Computed values

wurtz-stannite Ag2ZnSiS4
functional: DFT (r2SCAN)
V_zz at the Ag nucleus: 5.71 ×10²¹ V/m²
electric field gradient asymmetry η at the silver nucleus: 0.67
V_zz at the Zn nucleus: 1.53 ×10²¹ V/m²
electric field gradient asymmetry η at the zinc nucleus: 0.56
magnitude of C_Q(Zn): 4.50 MHz
highest nuclear quadrupole resonance frequency of zinc: 1.28 MHz